Simulation summary

Ca₄HgMnO₆ (C2/m, No. 12) by DFT (r2SCAN) → conduction-band effective mass 0.56 m_0